Relaxed structures from a DFT study of an N vacancy near the interface of Si3N4 on GaN(1-100)

They can include metastable forms and reference structures, such as a clean host or a free molecule. Learned potentials proposed many of the starting structures, and made any amorphous part.

A periodic cell (Ga80H18N149Si50, charge -1), relaxed in r2SCAN:
297
Lattice="12.7344 0 0 0 10.3688 0 -0.7444 -0.0573 24.4299" pbc="T T T"
Ga 4.677 2.434 0.419
Ga 7.775 2.598 0.44
Ga 10.93 2.436 0.52
N 4.546 4.487 0.52
Ga 1.454 2.516 0.623
N 1.407 9.602 0.58
N 1.285 4.564 0.688
N 7.683 4.615 0.705
N 10.824 9.686 0.7
N 10.818 4.454 0.763
N 4.717 9.698 0.825
Ga 1.26 7.684 0.884
Ga 10.825 7.722 0.933
Ga 4.534 7.757 0.892
Ga 7.7 7.72 0.952
N 7.754 9.659 0.975
N 12.536 1.916 1.546
N 9.327 1.953 1.544
Ga 12.532 10.329 1.5
N 3.083 1.933 1.574
N 6.239 1.998 1.57
Ga 2.942 5.137 1.562
Ga 3.011 10.338 1.598
Ga 9.339 0.016 1.736
Ga 6.089 5.135 1.677
Ga 9.266 5.139 1.742
Ga 12.437 5.14 1.688
N 2.9 7.089 1.738
Ga 6.197 0.061 1.774
N 6.082 7.073 1.821
N 12.406 7.098 1.849
N 9.265 7.079 1.879
Ga 12.516 2.54 3.423
Ga 3.013 2.561 3.422
Ga 6.172 2.577 3.443
Ga 9.331 2.56 3.44
N 2.962 4.516 3.433
N 12.519 9.72 3.414
N 6.119 4.517 3.507
N 12.486 4.492 3.512
Ga 2.928 7.74 3.55
N 2.966 9.705 3.45
N 9.297 4.5 3.554
Ga 6.114 7.757 3.605
Ga 9.3 7.756 3.646
Ga 12.472 7.762 3.614
N 6.155 9.72 3.574
N 9.344 9.718 3.555
N 1.395 1.935 4.361
N 4.581 1.937 4.401
N 7.751 1.939 4.409
N 10.931 1.93 4.389
Ga 1.366 5.143 4.398
Ga 4.525 5.16 4.424
Ga 10.956 10.35 4.416
Ga 1.371 10.35 4.367
Ga 4.539 10.354 4.426
Ga 7.749 -0.01 4.464
Ga 10.905 5.145 4.459
Ga 7.706 5.159 4.461
N 1.348 7.102 4.478
N 4.511 7.114 4.488
N 7.697 7.11 4.525
N 10.894 7.101 4.533
Ga 1.384 2.563 6.227
N 1.372 9.706 6.22
Ga 4.567 2.575 6.253
Ga 7.745 2.572 6.267
Ga 10.932 2.557 6.254
N 1.378 4.516 6.251
N 4.547 4.527 6.268
N 7.718 4.52 6.294
N 10.909 4.507 6.296
Ga 1.36 7.746 6.298
Ga 10.902 7.743 6.343
Ga 4.533 7.758 6.313
Ga 7.713 7.754 6.341
N 4.537 9.715 6.26
N 7.745 9.709 6.281
N 10.948 9.702 6.259
Ga 2.945 -0.017 7.174
Ga 6.141 -0.009 7.162
N -0.199 1.921 7.184
N 2.97 1.939 7.182
N 6.15 1.947 7.207
N 9.343 1.927 7.193
Ga -0.216 5.138 7.195
Ga 9.31 5.145 7.227
Ga 2.961 5.159 7.205
Ga 6.131 5.165 7.224
N 2.945 7.113 7.223
N 6.117 7.12 7.245
N 9.301 7.099 7.246
N 12.508 7.095 7.219
Ga -0.196 10.336 7.184
Ga 9.349 10.341 7.169
Ga -0.188 2.537 9.05
Ga 2.981 2.588 9.035
N -0.207 4.488 9.03
Ga -0.241 7.727 9.047
Ga 2.95 7.76 9.05
N -0.182 9.683 9.02
N 2.957 9.717 9.007
N 6.147 9.73 8.973
N 9.343 9.683 8.979
Ga 6.161 2.598 9.068
Ga 9.348 2.555 9.053
N 2.984 4.537 9.051
N 6.142 4.542 9.062
N 9.298 4.503 9.067
Ga 9.285 7.728 9.081
Ga 6.127 7.774 9.08
Ga 4.563 0.039 9.874
Ga 7.755 -0.014 9.871
N 10.893 7.046 9.942
Ga 10.934 10.29 9.908
N 1.42 1.911 9.995
N 7.762 1.949 9.995
N 10.953 1.877 9.971
N 4.554 1.999 10.011
Ga 1.379 5.135 9.969
Ga 10.919 5.093 9.957
Ga 4.573 5.181 10.025
Ga 7.71 5.159 10.046
N 1.351 7.095 9.953
N 4.528 7.134 9.99
N 7.692 7.111 10.037
Ga 1.395 10.325 9.998
N 7.759 9.69 11.636
N 4.611 9.787 11.644
N 10.947 9.582 11.682
Ga 1.468 2.526 11.849
Ga 10.995 2.453 11.838
N 10.92 4.398 11.762
N 1.41 4.472 11.786
Ga 10.841 7.64 11.771
Ga 1.299 7.733 11.766
Ga 4.481 7.828 11.8
Ga 7.808 2.6 11.864
Ga 4.566 2.683 11.884
N 4.606 4.63 11.891
N 7.665 4.551 11.902
Ga 7.649 7.767 11.902
N 1.431 9.691 11.856
Ga 6.226 0.054 12.546
N 6.179 1.977 12.647
Ga 9.363 10.142 12.623
Ga -0.22 4.954 12.738
N -0.296 6.962 12.655
N 2.85 7.114 12.734
Ga 3.136 -0.023 12.774
N 9.398 1.732 12.786
N -0.077 1.839 12.769
Ga 9.34 4.962 12.786
Ga 2.937 5.176 12.786
N 9.275 6.942 12.764
Ga -0.23 10.239 12.756
N 6.002 7.385 12.937
N 3.04 1.938 12.989
Ga 6.123 5.319 13.052
H 6.167 2.151 13.655
H 11.929 9.869 14.123
N 3.829 9.192 14.155
N 8.954 9.194 14.205
Si -0.292 7.43 14.328
Si 2.658 8.005 14.27
N 9.326 3.884 14.361
N -0.228 4.015 14.375
N 3.141 4.359 14.435
Si 9.278 7.54 14.448
Si 5.442 8.587 14.386
N 6.371 9.994 14.372
Si 9.607 2.19 14.508
Si -0.055 2.347 14.5
Si 2.927 2.661 14.686
N 1.044 8.481 14.657
N 6.021 5.029 14.984
N 10.879 7.511 14.973
N 11.191 1.769 15.133
Si 7.879 10.051 15.19
N 0.298 6.296 15.442
N 1.452 2.043 15.454
Si 4.476 4.454 15.526
N 8.428 6.325 15.492
H 11.182 0.864 15.591
N 8.612 1.23 15.618
N 2.866 7.181 15.729
N 4.316 2.688 15.783
Si 9.195 4.683 15.849
N 5.559 7.599 15.764
Si -0.325 4.817 15.866
Si 6.758 6.342 16.043
H 10.925 7.283 15.961
Si 1.264 7.464 16.153
H 7.348 3.506 16.479
N 10.797 4.83 16.503
N 7.68 9.057 16.55
Si 4.184 7.157 16.738
H 6.694 8.902 16.737
N 8.288 3.552 16.873
N 4.283 5.396 16.983
H 1.613 4.843 17.134
N 0.669 4.48 17.242
N 2.264 0.068 17.32
Si 1.653 1.682 17.253
Si 8.714 1.882 17.294
Si 4.517 2.257 17.438
H 9.956 9.686 17.491
N 0.776 7.937 17.664
N 5.021 0.674 17.874
N 6.623 6.29 17.899
Si 8.587 9.448 17.929
N 12.066 9.913 17.994
N 2.927 2.526 18.132
Si 10.851 5.327 18.113
N 3.862 8.083 18.145
N 5.668 3.35 18.232
Si 1.093 9.595 18.157
N 7.878 0.666 18.317
N 0.256 1.995 18.328
N 10.16 2.126 18.271
Si 5.385 5.121 18.255
N 10.841 7.016 18.251
Si 12.012 8.18 18.49
Si 3.658 9.964 18.53
Si 11.525 1.023 18.733
Si 0.379 3.699 18.741
H 2.372 6.122 18.826
Si 6.32 0.335 18.983
N 9.324 5.104 18.971
N 8.479 8.082 18.968
N 11.587 4.244 19.251
Si 6.863 7.55 19.262
Si 9.979 3.512 19.415
Si 9.517 6.815 19.387
Si 3.409 6.973 19.399
N 6.11 9.068 19.373
N 4.766 5.834 19.724
Si 2.799 2.859 19.844
Si 5.829 2.791 19.884
N 1.593 4.145 19.916
H 7.513 4.406 19.919
H 5.294 9.039 19.986
N -0.323 8.226 20.139
Si 1.366 8.916 20.348
N 10.999 0.428 20.376
N 6.118 1.21 20.489
N 4.34 3.232 20.515
N 6.958 3.882 20.6
N 2.692 7.81 20.745
N 2.078 1.765 20.927
N 9.443 2.827 20.932
H 12.042 3.359 20.956
N 9.925 6.851 21.02
N 6.857 7.244 20.986
Si 4.784 4.775 21.11
H 2.639 0.954 21.152
H 10.664 6.17 21.216
Si 11.813 9.458 21.167
H 6.91 6.278 21.269
N -0.656 2.519 21.523
Si 1.75 4.962 21.451
Si 10.601 1.691 21.551
N 0.667 9.783 21.716
Si 8.019 3.241 21.873
N 3.346 5.186 21.867
Si 0.945 2.29 22.1
Si 5.89 1.025 22.264
N 1.141 6.357 22.36
Si 9.76 7.811 22.392
Si 6.912 8.277 22.421
H 11.537 3.867 22.478
Si 2.562 7.482 22.451
N 1.208 3.881 22.639
N 8.498 9.028 22.64
N 10.965 9.037 22.569
N 5.57 4.855 22.695
N 5.729 9.603 22.654
N 7.115 2.112 22.909
N 8.439 4.6 22.869
N 11.436 4.812 22.873
N 2.663 9.199 23.066
N 10.127 1.313 23.2
N 4.426 1.273 23.282
Si 1.181 10.067 23.309
Si 0.323 5.159 23.409
Si 4.055 5.313 23.412
Si 9.811 10.012 23.39
N 0.983 1.368 23.523
Si 6.983 5.34 23.522
Si 4.163 9.94 23.491
Si 9.94 5.146 23.586
N 3.703 6.947 23.633
N 6.877 7.04 23.638
N 9.877 6.808 23.743
H -0.002 6.808 24.074
H 6.953 9.86 24.418

A periodic cell (Ga80H18N149Si50, charge +1), relaxed in r2SCAN:
297
Lattice="12.7344 0 0 0 10.3688 0 -0.7444 -0.0573 24.4299" pbc="T T T"
H 7.695 9.946 0.017
Ga 4.692 2.512 0.446
Ga 10.923 2.457 0.547
Ga 7.779 2.631 0.464
N 4.515 4.553 0.492
N 1.437 9.655 0.501
Ga 1.444 2.456 0.697
N 7.664 4.646 0.721
N 10.816 9.715 0.708
N 1.245 4.468 0.769
N 10.787 4.481 0.795
Ga 1.338 7.744 0.843
N 4.731 9.746 0.82
Ga 4.558 7.799 0.876
Ga 10.816 7.756 0.924
Ga 7.705 7.756 0.985
N 7.756 9.69 1.004
Ga 12.525 10.329 1.495
N 3.097 1.947 1.589
N 12.523 1.905 1.567
N 6.24 2.034 1.586
N 9.325 1.975 1.558
Ga 2.941 5.142 1.58
Ga 3.038 10.361 1.605
Ga 12.396 5.129 1.74
Ga 6.071 5.17 1.687
N 2.913 7.1 1.712
N 12.479 7.105 1.72
Ga 9.338 0.04 1.764
Ga 6.204 0.094 1.805
Ga 9.238 5.161 1.78
N 6.076 7.104 1.828
N 9.28 7.1 1.889
Ga 12.514 2.536 3.449
Ga 3.017 2.566 3.446
N 2.961 4.523 3.433
N 2.971 9.705 3.439
N 12.529 9.708 3.39
Ga 6.174 2.595 3.465
Ga 9.329 2.568 3.463
N 6.111 4.534 3.509
N 12.477 4.495 3.536
Ga 2.937 7.743 3.549
N 9.289 4.507 3.574
Ga 6.114 7.771 3.619
Ga 12.499 7.753 3.559
N 6.154 9.732 3.586
N 9.347 9.727 3.569
Ga 9.304 7.768 3.66
Ga 4.54 -0.01 4.439
N 1.396 1.93 4.364
N 4.582 1.941 4.41
N 7.75 1.944 4.42
N 10.932 1.925 4.395
Ga 1.369 5.14 4.412
Ga 4.524 5.164 4.438
Ga 1.375 10.344 4.366
Ga 10.965 10.344 4.419
Ga 7.749 -0.004 4.482
Ga 10.896 5.146 4.482
Ga 7.697 5.165 4.48
N 1.352 7.098 4.453
N 4.509 7.116 4.486
N 7.7 7.116 4.526
N 10.924 7.103 4.492
Ga 1.387 2.552 6.239
N 1.377 9.696 6.21
Ga 10.935 2.548 6.266
Ga 4.568 2.569 6.268
Ga 7.745 2.566 6.282
N 1.381 4.505 6.252
N 4.546 4.52 6.272
N 7.715 4.514 6.303
N 10.911 4.499 6.304
Ga 1.362 7.737 6.288
Ga 7.715 7.749 6.347
Ga 10.919 7.734 6.325
Ga 4.532 7.752 6.317
N 4.536 9.707 6.262
N 7.744 9.703 6.288
N 10.957 9.691 6.253
N -0.195 1.908 7.187
N 2.971 1.926 7.189
N 6.15 1.936 7.215
N 9.346 1.915 7.196
Ga -0.212 5.125 7.2
Ga 2.962 5.147 7.211
Ga 9.312 5.135 7.233
Ga 6.129 5.155 7.232
N -0.219 7.081 7.208
N 2.942 7.101 7.216
N 6.118 7.109 7.242
N 9.315 7.089 7.228
Ga -0.189 10.323 7.183
Ga 2.946 10.34 7.179
Ga 9.354 10.329 7.167
Ga 6.139 10.35 7.17
Ga 2.983 2.566 9.043
N -0.199 4.468 9.032
Ga -0.234 7.708 9.039
Ga 2.948 7.741 9.044
N -0.174 9.664 9.016
N 2.959 9.696 9.01
N 6.141 9.712 8.978
N 9.346 9.665 8.973
Ga -0.182 2.518 9.053
Ga 9.352 2.538 9.055
Ga 6.161 2.579 9.076
N 2.985 4.515 9.054
N 6.141 4.522 9.068
N 9.303 4.486 9.07
Ga 9.296 7.711 9.069
Ga 6.128 7.757 9.077
Ga 4.561 0.014 9.886
N 10.903 7.024 9.93
Ga 7.756 10.337 9.861
Ga 10.94 10.272 9.895
N 1.422 1.888 10.005
N 7.765 1.929 9.995
N 10.959 1.858 9.973
N 4.553 1.973 10.023
Ga 1.383 5.111 9.972
Ga 7.714 5.14 10.038
Ga 10.927 5.072 9.954
Ga 4.571 5.156 10.025
N 1.355 7.071 9.953
N 4.526 7.109 9.984
N 7.698 7.091 10.023
Ga 1.398 10.302 9.999
N 7.754 9.668 11.626
N 10.95 9.559 11.665
N 4.605 9.753 11.663
Ga 11.001 2.428 11.836
N 1.418 4.445 11.795
N 10.934 4.374 11.763
Ga 10.854 7.618 11.754
Ga 1.305 7.703 11.762
Ga 4.476 7.793 11.783
Ga 1.468 2.498 11.854
Ga 7.811 2.575 11.858
Ga 4.566 2.652 11.889
N 7.669 4.528 11.897
N 4.602 4.601 11.897
Ga 7.658 7.746 11.879
N 1.437 9.658 11.862
Ga 6.23 0.033 12.541
Ga 9.364 10.119 12.595
N 6.184 1.953 12.652
Ga -0.211 4.93 12.739
N -0.287 6.948 12.666
N 9.286 6.921 12.741
Ga -0.235 10.203 12.737
N 9.404 1.701 12.78
N -0.069 1.796 12.781
Ga 9.348 4.94 12.768
Ga 2.939 5.14 12.799
N 2.849 7.086 12.757
Ga 3.13 10.306 12.785
N 6.003 7.358 12.918
N 3.038 1.896 13.011
Ga 6.131 5.28 13.024
H 6.179 2.127 13.66
H 11.926 9.8 14.099
N 3.824 9.164 14.208
N 8.955 9.176 14.176
N 9.348 3.845 14.339
Si -0.298 7.437 14.332
Si 2.644 7.973 14.286
Si 5.456 8.538 14.338
N -0.18 3.965 14.374
Si 9.291 7.525 14.415
N 6.368 9.958 14.374
Si 9.616 2.153 14.497
Si -0.048 2.292 14.508
N 3.15 4.298 14.45
Si 2.93 2.6 14.695
N 1.045 8.474 14.711
N 6.038 4.966 14.964
N 10.876 7.52 14.979
N 11.195 1.728 15.143
Si 7.887 10.02 15.172
N 0.272 6.283 15.441
N 8.451 6.287 15.436
N 1.474 1.952 15.508
Si 4.504 4.384 15.505
H 11.18 0.809 15.571
N 8.616 1.198 15.621
N 2.837 7.119 15.743
N 5.579 7.528 15.704
N 4.335 2.618 15.793
Si 9.211 4.653 15.812
Si -0.317 4.788 15.841
H 10.908 7.219 15.946
Si 6.801 6.288 15.988
Si 1.234 7.429 16.184
H 7.379 3.459 16.392
N 10.805 4.804 16.479
N 7.715 9.023 16.536
Si 4.217 7.029 16.638
H 6.752 8.744 16.688
N 8.292 3.533 16.843
N 4.298 5.318 16.987
H 1.648 4.789 17.057
N 0.703 4.44 17.188
Si 1.641 1.674 17.311
Si 8.719 1.871 17.283
N 2.28 -0.012 17.527
Si 4.503 2.28 17.458
H 9.965 9.691 17.558
N 0.74 7.866 17.726
N 6.678 6.265 17.812
Si 3.841 9.768 17.835
N 4.982 0.63 17.92
Si 8.576 9.425 17.932
N 3.973 8.087 17.999
Si 10.817 5.337 18.072
N 12.164 9.938 18.078
N 2.935 2.513 18.16
N 5.711 3.291 18.218
Si 5.485 5.083 18.202
N 10.774 7.024 18.193
N 7.859 0.648 18.317
N 10.161 2.129 18.275
N 0.288 2.015 18.388
Si 1.151 9.423 18.418
Si 11.914 8.209 18.45
Si 0.393 3.754 18.712
Si 11.548 1.059 18.761
N 9.31 5.098 18.951
N 8.454 8.079 18.986
Si 6.347 0.294 19.053
N 11.593 4.278 19.217
H 2.538 6.438 19.194
Si 6.848 7.525 19.304
Si 9.984 3.528 19.407
Si 9.494 6.808 19.387
N 6.061 9.044 19.392
Si 3.772 7.163 19.523
N 4.999 5.873 19.675
Si 2.815 3.002 19.846
N 1.618 4.289 19.841
Si 5.853 2.818 19.895
H 7.545 4.424 19.929
N 12.098 8.257 20.143
H 5.281 8.963 20.092
N 11 0.555 20.407
N 6.069 1.225 20.493
N 4.371 3.334 20.473
N 6.988 3.893 20.605
Si 1.03 8.48 20.619
N 3.805 8.231 20.785
H 12.044 3.437 20.884
N 2.122 1.94 20.983
N 9.482 2.906 20.96
N 9.835 6.826 21.038
N 6.9 7.289 21.042
Si 4.844 4.852 21.107
Si 11.699 9.557 21.185
Si 1.784 5.33 21.264
H 10.575 6.156 21.251
H 7.028 6.335 21.341
H 2.764 1.277 21.404
N -0.62 2.665 21.542
N 1.503 7.064 21.529
Si 10.643 1.793 21.597
N 0.568 9.741 21.746
N 3.369 5.277 21.799
Si 8.043 3.291 21.89
Si 0.99 2.549 22.106
Si 3.022 7.839 22.215
Si 5.933 1.087 22.302
H 11.487 3.973 22.372
Si 9.694 7.841 22.387
N 1.184 4.277 22.518
Si 6.892 8.332 22.463
N 10.894 9.064 22.569
N 5.553 4.905 22.708
N 8.461 9.083 22.67
N 5.766 9.699 22.719
N 7.167 2.153 22.913
N 8.404 4.653 22.888
N 11.367 4.832 22.93
N 2.752 9.438 22.955
N 10.168 1.356 23.222
Si 1.218 10.189 23.237
N 4.48 1.407 23.299
Si 4.015 5.398 23.375
Si 9.782 10.055 23.406
N 1.04 1.53 23.472
Si 4.216 10.091 23.524
Si 0.175 5.027 23.604
Si 9.87 5.185 23.632
Si 6.951 5.387 23.551
N 3.657 7.033 23.607
N 9.844 6.847 23.744
N 6.848 7.086 23.671
H 0.434 6.568 23.799

A periodic cell (Ga80H18N149Si50, charge +1), relaxed in r2SCAN:
297
Lattice="12.7344 0 0 0 10.3688 0 -0.7444 -0.0573 24.4299" pbc="T T T"
Ga 7.836 2.604 0.444
Ga 10.985 2.439 0.477
Ga 4.746 2.457 0.472
N 4.571 4.485 0.549
N 1.521 9.571 0.516
N 10.897 9.703 0.645
Ga 1.483 2.527 0.653
N 10.847 4.467 0.735
N 1.32 4.557 0.666
N 7.711 4.622 0.688
N 4.74 9.702 0.741
Ga 1.325 7.667 0.867
Ga 10.874 7.735 0.895
Ga 4.544 7.772 0.906
Ga 7.74 7.73 0.96
N 7.797 9.665 0.967
N 12.571 1.91 1.543
N 9.384 1.955 1.518
Ga 12.59 10.323 1.475
N 3.128 1.936 1.573
N 6.294 1.996 1.587
Ga 2.956 5.14 1.593
Ga 3.056 10.348 1.594
Ga 9.399 0.015 1.706
Ga 6.136 5.146 1.7
Ga 9.306 5.143 1.735
Ga 12.465 5.143 1.676
Ga 6.23 0.053 1.762
N 2.936 7.087 1.768
N 6.104 7.086 1.807
N 12.461 7.105 1.813
N 9.318 7.086 1.856
Ga 12.533 2.538 3.425
Ga 3.035 2.557 3.44
Ga 9.357 2.556 3.434
N 2.975 4.511 3.445
N 2.992 9.706 3.438
N 12.55 9.716 3.389
Ga 6.198 2.575 3.463
N 6.135 4.518 3.514
N 9.312 4.5 3.543
N 12.503 4.494 3.499
N 9.369 9.72 3.532
Ga 2.946 7.741 3.576
Ga 6.13 7.755 3.612
Ga 9.328 7.757 3.636
Ga 12.499 7.757 3.597
N 6.162 9.718 3.555
N 1.412 1.932 4.363
N 4.601 1.936 4.412
N 7.777 1.935 4.411
N 10.95 1.927 4.388
Ga 1.375 5.14 4.411
Ga 4.538 5.157 4.441
Ga 1.39 10.347 4.367
Ga 10.978 10.345 4.406
Ga 4.556 10.353 4.435
Ga 10.92 5.143 4.458
Ga 7.726 5.158 4.471
N 1.362 7.099 4.488
N 4.531 7.112 4.504
N 7.719 7.112 4.521
N 10.92 7.101 4.523
Ga 7.766 10.354 4.453
Ga 1.386 2.558 6.237
N 1.374 9.703 6.221
Ga 4.567 2.571 6.27
Ga 7.745 2.567 6.275
Ga 10.933 2.554 6.258
N 1.376 4.512 6.262
N 4.543 4.524 6.283
N 7.712 4.518 6.303
N 10.908 4.506 6.297
Ga 1.359 7.742 6.313
Ga 7.71 7.75 6.35
Ga 10.906 7.74 6.343
Ga 4.533 7.753 6.335
N 4.533 9.71 6.267
N 7.731 9.706 6.275
N 10.947 9.7 6.252
Ga 6.13 -0.016 7.179
N -0.2 1.919 7.191
N 2.968 1.934 7.2
N 6.149 1.942 7.222
N 9.342 1.924 7.197
Ga -0.22 5.137 7.205
Ga 9.307 5.144 7.233
Ga 2.956 5.154 7.223
Ga 6.124 5.161 7.244
N 2.941 7.11 7.249
N 12.505 7.094 7.237
Ga -0.198 10.332 7.183
Ga 2.943 10.346 7.188
Ga 9.338 10.337 7.159
N 6.115 7.118 7.275
N 9.302 7.098 7.255
N -0.222 4.489 9.045
N -0.202 9.685 9.027
N 2.934 9.71 9.03
N 6.104 9.724 9.001
N 9.304 9.681 8.972
Ga -0.204 2.539 9.053
Ga 2.965 2.579 9.052
Ga 6.136 2.59 9.084
Ga 9.325 2.557 9.054
N 2.964 4.529 9.075
N 6.11 4.537 9.091
N 9.275 4.505 9.079
Ga -0.26 7.726 9.066
Ga 9.267 7.726 9.096
Ga 2.924 7.754 9.079
Ga 6.098 7.768 9.118
Ga 4.525 0.02 9.928
Ga 7.72 -0.019 9.878
Ga 10.897 10.302 9.877
N 1.399 1.912 10.018
N 7.74 1.945 10.004
N 10.933 1.888 9.974
N 4.53 1.985 10.045
Ga 1.36 5.13 9.989
Ga 10.898 5.097 9.961
N 10.877 7.048 9.972
N 1.326 7.091 10.001
Ga 1.372 10.324 10.008
Ga 4.541 5.173 10.061
Ga 7.684 5.159 10.057
N 4.488 7.128 10.053
N 7.671 7.109 10.071
N 10.871 9.595 11.641
N 7.692 9.683 11.649
N 4.538 9.76 11.72
Ga 10.962 2.462 11.834
N 10.903 4.418 11.781
N 1.375 4.48 11.826
Ga 1.259 7.737 11.808
Ga 10.812 7.659 11.797
Ga 1.428 2.522 11.865
Ga 7.765 2.596 11.863
Ga 4.527 2.672 11.908
N 4.542 4.63 11.948
N 7.623 4.552 11.922
Ga 4.399 7.803 11.87
Ga 7.61 7.761 11.938
N 1.395 9.684 11.878
Ga 6.172 0.042 12.575
Ga 9.304 10.146 12.601
N 6.144 1.968 12.669
Ga -0.249 5.032 12.74
Ga -0.307 10.202 12.684
N 9.359 1.731 12.773
N -0.115 1.776 12.769
Ga 9.306 4.964 12.788
N 9.261 6.941 12.811
N -0.335 7.084 12.781
Ga 3.067 10.299 12.849
Ga 2.877 5.185 12.869
N 2.72 7.134 12.91
N 3.001 1.906 13.023
N 5.939 7.372 12.99
Ga 6.08 5.302 13.074
H 6.149 2.15 13.675
H 11.797 9.625 13.981
N 8.907 9.198 14.191
N -0.266 3.936 14.31
N 3.73 9.159 14.319
N 9.284 3.859 14.355
Si 5.371 8.559 14.422
N 6.3 9.967 14.404
Si 9.554 2.164 14.49
Si -0.107 2.273 14.478
N 3.093 4.306 14.508
Si -0.343 7.639 14.473
Si 9.261 7.556 14.489
Si 2.505 8.018 14.498
Si 2.907 2.599 14.693
N 5.981 4.994 15.024
N 0.954 8.781 14.962
N 11.141 1.699 15.104
N 10.829 7.587 15.13
Si 7.827 10.035 15.183
N 0.277 6.275 15.278
N 1.412 2.005 15.474
N 8.389 6.306 15.495
H 11.102 0.808 15.588
N 8.544 1.223 15.607
Si 4.453 4.397 15.567
Si -0.455 4.829 15.685
N 4.285 2.616 15.83
Si 9.127 4.665 15.828
N 2.75 6.977 15.82
N 5.506 7.565 15.804
Si 6.733 6.314 16.06
H 10.831 7.362 16.125
N 10.765 4.819 16.44
H 7.291 3.508 16.457
N 7.666 9.029 16.546
Si 1.298 6.493 16.589
H 1.629 4.203 16.676
Si 4.146 7.095 16.745
H 6.685 8.84 16.732
Si 0.826 9.279 16.719
N 8.222 3.552 16.872
N 4.244 5.343 17.041
N 0.838 4.708 17.101
Si 1.615 1.574 17.241
N 2.131 10.291 17.249
Si 8.642 1.875 17.275
Si 4.453 2.175 17.484
N 0.765 7.764 17.542
H 9.908 9.767 17.542
N 12.1 9.864 17.611
N 6.614 6.254 17.907
Si 8.541 9.464 17.934
Si 10.809 5.383 18.033
N 4.779 0.558 18.068
N 10.857 7.056 18.139
N 3.789 8.075 18.145
N 0.235 2.049 18.182
N 10.137 2.109 18.178
N 2.859 2.418 18.154
N 7.744 0.663 18.294
N 5.614 3.269 18.259
Si 5.392 5.075 18.266
Si 3.392 9.796 18.395
Si 11.548 0.97 18.534
Si 12.109 8.215 18.46
Si 0.411 3.732 18.636
N 9.341 5.127 18.92
Si 6.224 0.27 19.04
H 2.319 6.156 18.995
N 8.474 8.091 18.963
N 11.633 4.289 19.096
Si 10.016 3.521 19.317
Si 9.592 6.876 19.345
Si 6.887 7.514 19.294
Si 3.443 6.986 19.443
N 6.05 8.999 19.434
N 4.783 5.847 19.709
Si 2.815 2.83 19.854
Si 5.819 2.792 19.927
N 1.598 4.084 19.851
H 7.517 4.39 19.881
N -0.435 8.2 20.044
N 11.124 0.441 20.199
H 5.358 8.923 20.176
N 6.062 1.204 20.511
N 4.326 3.304 20.547
N 6.982 3.877 20.59
N 2.994 7.869 20.837
N 9.522 2.852 20.856
H -0.597 3.369 20.879
N 9.928 6.811 20.992
N 6.908 7.211 21.015
Si 2.383 9.528 20.953
Si 11.982 9.451 21.013
N 2.279 1.735 21.074
Si 4.812 4.848 21.119
H 10.671 6.128 21.156
H 7.33 6.329 21.281
Si 10.688 1.673 21.418
N -0.555 2.5 21.393
Si 1.7 4.871 21.378
N 0.779 9.839 21.649
H 3.083 1.623 21.704
Si 8.113 3.272 21.839
N 3.311 5.328 21.836
Si 0.965 2.258 22.114
N 1.052 6.281 22.178
Si 6.027 1.065 22.291
Si 2.641 6.998 22.253
Si 9.905 7.837 22.329
Si 7.023 8.291 22.427
H 11.544 3.796 22.453
N 11.084 9.095 22.454
N 1.281 3.843 22.632
N 8.608 9.021 22.61
N 5.545 4.894 22.707
N 2.846 9.607 22.727
N 5.857 9.651 22.656
N 8.469 4.649 22.829
N 11.461 4.737 22.847
N 7.245 2.147 22.886
N 10.223 1.33 23.097
N 4.593 1.379 23.306
Si 9.93 10.031 23.317
Si 1.23 10.121 23.281
Si 0.335 5.119 23.378
N 0.928 1.392 23.548
Si 4.061 5.308 23.482
Si 7.008 5.357 23.515
Si 4.303 10.052 23.463
Si 9.983 5.164 23.559
N 6.919 7.056 23.642
N 10.015 6.83 23.689
N 3.571 6.93 23.675
H 0.149 6.741 24.036
H 6.998 9.857 24.409
